ZnAl2As2Te in Pmn2_1 was studied in a search for surface states (r2SCAN), where its theoretical intrusion of empty surface bands into the bulk gap equals 0.02 eV, its theoretical band gap narrowing due to occupied surface states equals 0.00 eV and its theoretical combined extension of occupied and unoccupied surface states into the gap equals 0.02 eV.
Within r²SCAN, a (001)-oriented surface of CoSbSe in Pbca is found to have a r2SCAN molecular adsorption energy of H2 of -0.47 eV.
Within r²SCAN, a (110)-oriented surface of Li3VO4 (lithium vanadium oxide) in I-42m is found to have a γ_surf of 0.87 J/m².
Mg13Cd4In2Te18 (magnesium cadmium indium telluride) in Pmm2 was studied in r²SCAN, where its net spin moment equals 0.00 Bohr magnetons per atom.
Within r2SCAN+rVV10, MoIn31Sn16Te16 (molybdenum indium tin telluride) in P2 is found to have a mean atomic volume of 35.6 A^3/atom.
A (10-10)-oriented surface of Lu-Ga compound LuGa3 in P6_3/mmc was studied in r²SCAN, where its work function Φ equals 4.49 eV.
Within PBEsol, a (11-26)-oriented surface of Pd-Al compound PdAl3 in P6_3/mmc (remark: perhaps lowered by a distortion) is found to have a γ_surf of 0.69 J/m².
MnTiO4 in P21/m was studied in r2SCAN+U (remark: the magnetic order is undecided), where its maximum on-site magnetic moment equals 2.65 μB, its magnetic polarization J equals 0.00 T and its energy gain of the FM state over the most stable alternative spin configuration equals 0.0 meV per magnetic atom.
Within r²SCAN, the (210) surface of Zr3RuOs2B3 in Pmma is found to have a work function Φ of 3.55 eV.
Within r²SCAN, HgBe3Se4 (mercury beryllium selenide) in I-42m is found to have an electronic part of the relative permittivity at the r²SCAN level of 6.67.
Within r²SCAN, a (101)-oriented surface of Zn4PtO6 (zinc platinum oxide) in Immm is found to have a γ_surf of 1.40 J/m².
Within r²SCAN, Zr7Co4As8 (zirconium cobalt arsenide) in F-43m is found to have a density ρ of 6.66 g/cm^3, an energy above the lowest-energy combination of other phases of 67 meV per atom and a cohesive energy per atom of 5.24 eV per atom.